At the HSE level, a B_{N} center in zinc-blende BN (charge -1, spin 1/2, about C3v symmetry, nucleus: B with 4 N at 1.56 to 1.57 Å, 4.02 Å from the atom with the most spin, mean of 3 alike) (remark: in a test radical the isotropic part was over 25% off the all-electron value) shows a smallest-magnitude ¹¹B A-tensor principal component of 7.90 MHz, a middle ¹¹B hyperfine tensor eigenvalue (ordered by magnitude) of 8.24 MHz, a ¹¹B hyperfine tensor eigenvalue of largest magnitude of 12.8 MHz and a core-polarization contribution to the ¹¹B isotropic hyperfine coupling constant of -1.19 MHz.